Relaxed structures from a DFT study of Cu on Zn's site at the perfect screw dislocation in ZnSe (F-43m)

They can include metastable forms and reference structures, such as a clean host or a free molecule. Learned potentials proposed many of the starting structures, and made any amorphous part.

Carriers that the clean core traps (288 Se and 288 Zn atoms, charge +2), relaxed in r2SCAN:
576
Lattice="21.2817 -19.6264 2.0022 20.5827 19.6264 -2.0039 0 0 16.0278" pbc="T T T"
Zn 30.059 10.232 -0.954
Se 13.789 9.336 -0.819
Zn 13.801 6.88 -0.696
Se 27.725 9.466 -0.744
Zn 16.104 10.154 -0.658
Se 16.102 12.606 -0.666
Se 20.757 9.395 -0.57
Zn 23.067 10.239 -0.594
Se 23.062 12.692 -0.55
Zn 18.407 13.446 -0.55
Zn 25.375 13.525 -0.628
Se 18.459 6.093 -0.526
Se 25.415 6.186 -0.544
Zn 20.763 6.942 -0.492
Zn 25.422 3.745 -0.363
Se 18.389 15.898 -0.415
Zn 20.686 16.748 -0.372
Se 23.139 2.878 -0.276
Zn 18.484 3.64 -0.338
Se 20.603 19.197 -0.102
Se 20.956 -0.428 0.06
Se 27.824 -0.379 0.143
Zn 16.344 0.346 0.057
Zn 23.233 0.438 0.055
Se 14.083 -0.511 0.155
Zn 21.038 -2.877 0.331
Se 5.657 2.921 0.313
Se 25.707 -3.642 0.426
Zn 35.912 3.582 0.438
Zn 14.102 -2.933 0.545
Zn 28.036 -2.855 0.535
Zn 7.925 3.798 0.592
Se 33.612 2.721 0.651
Se 7.961 6.225 0.719
Se 30.399 -6.94 0.802
Zn 11.803 -6.176 0.913
Se 11.8 -3.736 0.937
Zn 31.245 6.936 0.909
Se 32.732 -3.736 1.026
Se 10.294 9.389 0.953
Se 31.23 9.39 1.014
Zn 32.733 -6.175 1.053
Zn 10.306 6.934 1.058
Se 9.468 -6.94 1.163
Se 28.898 6.224 1.249
Zn 12.622 10.167 1.158
Se 12.676 2.724 1.314
Se 14.968 6.047 1.339
Zn 26.554 10.276 1.28
Zn 14.932 13.416 1.328
Zn 7.101 -2.855 1.43
Zn 35.037 -2.935 1.42
Zn 28.865 3.798 1.378
Se 17.274 9.345 1.36
Se 24.241 9.442 1.403
Zn 19.583 10.19 1.43
Se 26.555 12.728 1.352
Se 4.772 -3.643 1.536
Zn 14.977 3.58 1.527
Se 21.939 6.142 1.522
Zn 17.277 6.889 1.457
Zn 24.242 6.992 1.461
Se 19.579 12.644 1.452
Zn 21.886 13.488 1.466
Se 21.862 15.942 1.612
Se 19.673 2.834 1.697
Se 26.596 2.92 1.653
Zn 21.965 3.694 1.706
Se 35.017 -0.515 1.808
Se 6.886 -0.378 1.821
Zn 37.278 0.345 1.903
Zn 2.297 0.439 1.908
Zn 19.792 0.393 2.037
Se 17.516 -0.469 2.083
Se 24.396 -0.393 2.09
Zn 12.781 0.288 2.061
Zn 26.653 0.499 2.098
Se 20.019 -16.792 2.271
Zn 22.31 -15.931 2.261
Zn 8.987 0.633 2.257
Zn 4.483 3.746 2.329
Se 22.286 -13.482 2.446
Se 22.214 -3.682 2.354
Zn 17.567 -2.917 2.369
Zn 24.519 -2.845 2.398
Se 37.123 2.779 2.39
Zn 17.628 -12.734 2.512
Zn 24.587 -12.633 2.508
Zn 19.933 -9.434 2.539
Se 19.93 -6.978 2.516
Zn 22.236 -6.137 2.502
Se 15.275 -3.76 2.539
Se 15.32 -13.578 2.631
Se 17.625 -10.278 2.61
Se 24.588 -10.182 2.565
Se 26.904 -6.897 2.615
Zn 15.283 -6.207 2.643
Se 29.239 -3.633 2.596
Se 9.138 3.006 2.621
Zn 26.9 -9.35 2.689
Se 31.713 -0.457 2.747
Zn 32.457 3.625 2.749
Zn 12.975 -9.458 2.813
Zn 29.232 -6.097 2.768
Se 12.97 -7.009 2.887
Se 32.413 6.083 2.866
Zn 10.646 -2.861 2.968
Zn 31.581 -2.856 3.003
Se 33.899 -7.011 3.086
Se 11.476 6.083 3.108
Zn 30.059 10.232 3.053
Zn 8.301 -6.097 3.204
Se 10.779 -0.459 3.216
Zn 11.515 3.623 3.223
Se 13.789 9.336 3.188
Zn 13.801 6.88 3.311
Zn 27.719 7.024 3.273
Se 27.724 9.467 3.263
Zn 16.104 10.154 3.349
Se 16.102 12.606 3.341
Se 36.206 -3.765 3.432
Se 8.305 -3.633 3.374
Se 30.077 3.005 3.356
Se 20.757 9.394 3.437
Zn 23.067 10.239 3.413
Zn 25.375 13.525 3.379
Se 18.459 6.093 3.481
Se 25.415 6.186 3.463
Zn 20.764 6.942 3.515
Se 23.062 12.692 3.457
Zn 18.407 13.446 3.457
Zn 38.498 -2.919 3.6
Zn 3.584 -2.845 3.572
Se 16.19 2.781 3.583
Zn 25.422 3.745 3.644
Se 18.389 15.898 3.592
Zn 20.686 16.748 3.635
Zn 29.925 0.633 3.718
Se 23.139 2.878 3.731
Zn 18.484 3.64 3.669
Se 38.447 -0.472 3.885
Se 3.459 -0.394 3.879
Zn 33.72 0.284 3.905
Zn 40.722 0.393 3.93
Zn 5.715 0.5 3.875
Se 20.603 19.197 3.905
Se 20.956 -0.428 4.067
Zn 16.344 0.346 4.064
Zn 23.233 0.438 4.062
Se 23.483 -16.747 4.244
Se 14.083 -0.511 4.162
Se 27.824 -0.38 4.15
Zn 18.832 -15.984 4.305
Zn 21.038 -2.877 4.338
Se 5.657 2.921 4.321
Se 18.741 -3.724 4.382
Se 25.707 -3.642 4.433
Zn 35.911 3.581 4.445
Se 18.808 -13.531 4.495
Se 25.76 -13.438 4.512
Zn 21.112 -12.682 4.46
Se 21.107 -10.228 4.538
Se 23.413 -6.931 4.517
Zn 18.759 -6.178 4.519
Zn 28.036 -2.855 4.542
Zn 16.456 -9.469 4.628
Zn 23.415 -9.386 4.562
Se 16.454 -7.016 4.636
Zn 25.725 -6.101 4.595
Zn 14.102 -2.933 4.552
Zn 7.925 3.798 4.599
Zn 14.155 -12.744 4.666
Zn 28.062 -12.603 4.704
Se 28.071 -10.159 4.712
Se 33.612 2.72 4.658
Se 7.961 6.225 4.726
Se 14.142 -10.288 4.79
Se 30.399 -6.941 4.809
Zn 30.404 -9.396 4.923
Zn 11.803 -6.176 4.92
Se 11.8 -3.736 4.944
Zn 31.245 6.936 4.916
Se 32.731 -3.736 5.033
Se 10.294 9.389 4.96
Se 31.23 9.39 5.021
Zn 32.733 -6.175 5.06
Zn 10.306 6.934 5.065
Se 9.468 -6.94 5.17
Zn 12.622 10.167 5.165
Se 12.676 2.724 5.321
Se 14.968 6.047 5.346
Se 28.898 6.224 5.256
Zn 26.554 10.276 5.287
Zn 14.932 13.416 5.335
Zn 7.101 -2.855 5.437
Zn 35.036 -2.935 5.427
Zn 28.865 3.798 5.384
Se 17.274 9.345 5.366
Se 24.241 9.442 5.41
Zn 19.583 10.19 5.436
Se 26.555 12.728 5.359
Se 4.772 -3.643 5.543
Zn 14.977 3.58 5.534
Se 21.939 6.142 5.529
Zn 17.277 6.889 5.464
Zn 24.242 6.992 5.468
Se 19.579 12.644 5.459
Zn 21.886 13.488 5.473
Se 21.862 15.942 5.619
Se 19.673 2.834 5.704
Se 26.596 2.92 5.66
Zn 21.965 3.694 5.713
Se 35.016 -0.515 5.814
Se 6.886 -0.378 5.828
Zn 37.277 0.345 5.91
Zn 2.297 0.439 5.915
Zn 19.792 0.393 6.045
Se 17.516 -0.469 6.09
Se 24.396 -0.393 6.097
Zn 12.781 0.288 6.068
Zn 26.653 0.499 6.105
Se 20.02 -16.792 6.278
Zn 22.31 -15.931 6.268
Zn 8.987 0.633 6.264
Zn 4.483 3.746 6.337
Se 22.215 -3.682 6.361
Zn 17.567 -2.917 6.376
Zn 24.519 -2.845 6.404
Se 37.122 2.779 6.397
Se 22.286 -13.482 6.453
Zn 17.628 -12.734 6.519
Zn 24.587 -12.633 6.515
Zn 19.933 -9.434 6.546
Se 19.93 -6.978 6.523
Zn 22.236 -6.137 6.509
Se 15.275 -3.76 6.546
Se 15.32 -13.578 6.638
Se 17.625 -10.278 6.617
Se 24.588 -10.182 6.572
Se 26.904 -6.897 6.622
Se 29.239 -3.633 6.602
Se 9.138 3.006 6.628
Zn 26.9 -9.35 6.696
Zn 15.283 -6.207 6.65
Zn 12.975 -9.458 6.82
Zn 29.232 -6.097 6.775
Se 31.713 -0.457 6.756
Zn 32.456 3.624 6.755
Se 12.97 -7.009 6.894
Se 32.413 6.083 6.873
Zn 10.646 -2.861 6.975
Zn 31.581 -2.856 7.011
Se 33.899 -7.011 7.092
Se 11.476 6.083 7.115
Zn 30.059 10.232 7.06
Zn 8.301 -6.097 7.211
Se 10.78 -0.459 7.223
Zn 11.515 3.623 7.23
Se 13.789 9.336 7.195
Zn 13.801 6.88 7.317
Zn 27.719 7.024 7.28
Se 27.725 9.466 7.27
Se 16.102 12.606 7.348
Se 36.206 -3.765 7.439
Se 8.305 -3.633 7.381
Se 30.076 3.005 7.363
Se 20.757 9.395 7.444
Zn 16.104 10.154 7.356
Zn 23.067 10.239 7.42
Zn 25.375 13.525 7.386
Se 18.459 6.093 7.488
Se 25.415 6.186 7.47
Zn 20.763 6.942 7.522
Se 23.062 12.692 7.464
Zn 18.407 13.446 7.464
Zn 38.498 -2.919 7.607
Zn 3.584 -2.845 7.579
Se 16.19 2.781 7.59
Se 18.389 15.898 7.599
Zn 20.686 16.748 7.642
Zn 29.925 0.633 7.727
Se 23.139 2.878 7.738
Zn 18.484 3.64 7.676
Zn 25.422 3.745 7.651
Se 38.447 -0.472 7.892
Se 3.459 -0.394 7.886
Zn 33.719 0.283 7.914
Zn 40.722 0.393 7.937
Zn 5.715 0.5 7.881
Se 20.603 19.197 7.912
Se 20.956 -0.428 8.074
Zn 16.344 0.346 8.071
Zn 23.233 0.438 8.069
Se 14.083 -0.511 8.169
Se 27.824 -0.38 8.157
Se 23.483 -16.747 8.251
Zn 18.832 -15.984 8.312
Zn 21.038 -2.877 8.344
Se 5.657 2.921 8.327
Se 18.741 -3.724 8.389
Se 25.707 -3.642 8.44
Se 18.808 -13.531 8.502
Se 25.76 -13.438 8.519
Zn 21.112 -12.682 8.467
Se 21.107 -10.228 8.545
Se 23.413 -6.931 8.524
Zn 18.759 -6.178 8.526
Zn 28.036 -2.855 8.548
Zn 35.911 3.581 8.452
Zn 16.456 -9.469 8.635
Zn 23.415 -9.386 8.569
Se 16.454 -7.016 8.643
Zn 25.725 -6.101 8.602
Zn 14.102 -2.933 8.559
Zn 7.925 3.798 8.606
Zn 14.156 -12.744 8.673
Zn 28.062 -12.603 8.711
Se 28.071 -10.159 8.719
Se 33.611 2.721 8.665
Se 7.961 6.225 8.733
Se 14.142 -10.289 8.797
Se 30.399 -6.941 8.815
Zn 30.404 -9.396 8.93
Zn 11.803 -6.176 8.927
Zn 31.245 6.936 8.922
Se 11.8 -3.736 8.951
Se 32.732 -3.738 9.04
Se 10.294 9.389 8.967
Se 31.23 9.39 9.028
Zn 32.733 -6.176 9.067
Zn 10.306 6.934 9.072
Se 9.468 -6.94 9.177
Zn 12.622 10.166 9.172
Se 12.676 2.724 9.328
Se 28.898 6.224 9.263
Zn 26.554 10.276 9.294
Zn 14.932 13.416 9.342
Zn 7.101 -2.855 9.444
Zn 35.037 -2.935 9.434
Zn 28.866 3.798 9.391
Se 14.968 6.047 9.353
Se 17.274 9.345 9.373
Se 24.241 9.442 9.417
Zn 19.583 10.19 9.443
Se 26.555 12.728 9.366
Se 4.772 -3.643 9.55
Zn 14.977 3.58 9.541
Se 21.939 6.142 9.536
Zn 17.277 6.889 9.471
Zn 24.242 6.992 9.475
Se 19.579 12.645 9.466
Zn 21.886 13.488 9.479
Se 21.862 15.942 9.626
Se 19.673 2.834 9.711
Se 26.596 2.919 9.667
Zn 21.965 3.694 9.72
Se 35.016 -0.515 9.823
Se 6.886 -0.378 9.835
Zn 37.276 0.344 9.917
Zn 2.297 0.439 9.922
Se 17.516 -0.469 10.097
Se 24.396 -0.393 10.104
Zn 12.781 0.288 10.075
Zn 19.792 0.393 10.052
Zn 26.653 0.499 10.111
Se 20.02 -16.792 10.285
Zn 22.31 -15.931 10.275
Zn 8.987 0.633 10.271
Zn 4.483 3.746 10.343
Se 22.214 -3.682 10.368
Zn 17.567 -2.917 10.383
Zn 24.519 -2.845 10.411
Se 37.123 2.779 10.404
Se 22.286 -13.482 10.46
Zn 17.628 -12.734 10.526
Zn 24.587 -12.633 10.522
Se 19.93 -6.978 10.53
Zn 22.236 -6.137 10.516
Se 15.32 -13.578 10.645
Se 17.625 -10.278 10.624
Se 24.589 -10.182 10.579
Zn 19.933 -9.434 10.553
Se 26.904 -6.897 10.629
Se 15.275 -3.76 10.553
Se 29.239 -3.634 10.609
Se 9.138 3.006 10.634
Zn 26.9 -9.35 10.703
Zn 15.283 -6.207 10.657
Zn 12.975 -9.458 10.827
Zn 29.233 -6.097 10.782
Se 31.713 -0.459 10.762
Zn 32.457 3.624 10.763
Se 12.97 -7.008 10.901
Se 32.413 6.083 10.88
Zn 10.646 -2.861 10.982
Zn 31.581 -2.858 11.017
Se 33.899 -7.011 11.1
Se 11.476 6.083 11.121
Zn 30.059 10.232 11.066
Zn 8.301 -6.097 11.218
Se 10.78 -0.459 11.23
Zn 11.515 3.623 11.237
Se 13.789 9.336 11.202
Zn 13.801 6.88 11.324
Zn 27.719 7.024 11.287
Se 27.725 9.466 11.277
Se 36.206 -3.765 11.446
Se 8.305 -3.633 11.388
Se 30.077 3.005 11.37
Zn 16.104 10.154 11.363
Zn 23.067 10.239 11.427
Se 16.102 12.606 11.355
Zn 25.375 13.525 11.393
Se 18.459 6.093 11.495
Se 25.415 6.186 11.477
Zn 20.764 6.942 11.529
Se 20.757 9.395 11.451
Se 23.062 12.692 11.471
Zn 18.407 13.446 11.47
Zn 38.498 -2.919 11.614
Zn 3.584 -2.845 11.586
Se 16.19 2.781 11.597
Se 18.389 15.898 11.606
Zn 20.686 16.748 11.649
Zn 29.925 0.632 11.732
Se 23.139 2.878 11.745
Zn 18.484 3.64 11.683
Zn 25.422 3.745 11.658
Se 38.447 -0.472 11.899
Se 3.459 -0.394 11.893
Zn 33.718 0.285 11.921
Zn 40.722 0.394 11.944
Zn 5.715 0.5 11.888
Se 20.603 19.197 11.919
Se 20.956 -0.428 12.081
Zn 16.344 0.346 12.078
Zn 23.233 0.438 12.076
Se 14.083 -0.511 12.176
Se 27.824 -0.379 12.164
Se 23.483 -16.747 12.258
Zn 18.832 -15.984 12.319
Se 5.657 2.921 12.334
Se 18.741 -3.724 12.396
Se 25.708 -3.642 12.447
Zn 21.038 -2.877 12.352
Se 18.808 -13.532 12.509
Se 25.76 -13.438 12.526
Zn 21.111 -12.682 12.474
Se 23.413 -6.931 12.531
Zn 18.759 -6.178 12.533
Zn 35.912 3.582 12.459
Se 21.107 -10.228 12.552
Zn 16.456 -9.469 12.642
Zn 23.414 -9.386 12.576
Zn 25.725 -6.101 12.609
Zn 14.102 -2.933 12.566
Zn 28.036 -2.855 12.555
Zn 7.925 3.798 12.613
Zn 14.155 -12.744 12.68
Zn 28.062 -12.603 12.718
Se 28.071 -10.159 12.726
Se 16.454 -7.016 12.65
Se 33.612 2.721 12.672
Se 7.961 6.225 12.74
Se 14.142 -10.289 12.804
Se 30.399 -6.941 12.823
Zn 30.404 -9.396 12.937
Zn 11.803 -6.176 12.934
Zn 31.245 6.936 12.929
Se 11.8 -3.736 12.958
Se 32.732 -3.737 13.047
Se 10.294 9.389 12.974
Se 31.23 9.39 13.035
Zn 32.733 -6.175 13.074
Zn 10.306 6.934 13.079
Se 9.468 -6.94 13.184
Zn 12.622 10.167 13.179
Se 12.676 2.724 13.335
Se 28.898 6.223 13.27
Zn 26.554 10.276 13.301
Zn 14.932 13.417 13.348
Zn 35.036 -2.935 13.441
Zn 28.865 3.798 13.399
Se 14.968 6.047 13.36
Se 17.274 9.345 13.38
Se 24.241 9.442 13.424
Se 26.555 12.728 13.373
Zn 7.101 -2.855 13.451
Zn 14.977 3.581 13.548
Se 21.939 6.142 13.543
Zn 17.277 6.889 13.478
Zn 24.242 6.992 13.482
Zn 19.583 10.19 13.45
Se 19.579 12.645 13.472
Zn 21.886 13.488 13.486
Se 4.772 -3.643 13.557
Se 21.862 15.942 13.633
Se 19.673 2.834 13.717
Se 26.596 2.919 13.674
Zn 21.965 3.694 13.727
Se 35.017 -0.514 13.829
Se 6.886 -0.378 13.842
Zn 37.277 0.345 13.924
Zn 2.297 0.439 13.929
Se 17.516 -0.469 14.104
Se 24.396 -0.393 14.111
Zn 12.781 0.288 14.082
Zn 19.792 0.393 14.059
Zn 26.653 0.499 14.119
Se 20.02 -16.792 14.292
Zn 22.31 -15.931 14.282
Zn 8.987 0.633 14.278
Se 22.215 -3.682 14.375
Zn 17.567 -2.917 14.39
Zn 24.519 -2.845 14.419
Se 37.122 2.779 14.41
Zn 4.483 3.746 14.35
Se 22.286 -13.482 14.467
Zn 17.628 -12.734 14.533
Zn 24.587 -12.633 14.529
Se 19.93 -6.978 14.537
Zn 22.236 -6.137 14.523
Se 17.625 -10.278 14.631
Se 24.588 -10.182 14.586
Zn 19.933 -9.434 14.56
Se 26.904 -6.897 14.636
Se 15.275 -3.76 14.56
Se 29.239 -3.633 14.616
Se 9.138 3.006 14.641
Se 15.32 -13.578 14.652
Zn 26.9 -9.35 14.71
Zn 15.283 -6.207 14.664
Zn 12.975 -9.458 14.834
Zn 29.233 -6.097 14.789
Se 31.714 -0.457 14.768
Zn 32.456 3.625 14.771
Se 12.97 -7.009 14.908
Se 32.413 6.083 14.887
Zn 10.646 -2.861 14.989
Zn 31.58 -2.856 15.024
Se 33.899 -7.011 15.107
Se 11.476 6.083 15.128
Zn 8.301 -6.097 15.225
Se 10.78 -0.459 15.237
Zn 11.515 3.623 15.244
Zn 27.719 7.024 15.294
Se 8.305 -3.633 15.395
Se 30.077 3.004 15.378
Se 36.206 -3.764 15.453
Zn 38.498 -2.919 15.621
Zn 3.584 -2.845 15.593
Se 16.19 2.781 15.604
Zn 29.927 0.632 15.741
Se 38.448 -0.472 15.906
Se 3.459 -0.394 15.9
Zn 33.718 0.284 15.928
Zn 5.715 0.5 15.895
Zn 40.722 0.393 15.951
Se 23.483 -16.747 16.264
Zn 18.832 -15.984 16.326
Se 18.741 -3.724 16.403
Se 18.808 -13.532 16.516
Se 25.76 -13.438 16.533
Zn 21.112 -12.682 16.481
Se 23.413 -6.931 16.538
Zn 18.759 -6.178 16.54
Se 21.107 -10.228 16.559
Zn 16.456 -9.469 16.649
Zn 23.414 -9.386 16.583
Zn 25.725 -6.101 16.616
Zn 14.155 -12.744 16.687
Zn 28.062 -12.603 16.725
Se 28.071 -10.159 16.733
Se 16.454 -7.016 16.657
Se 14.142 -10.289 16.811
Zn 30.404 -9.396 16.944
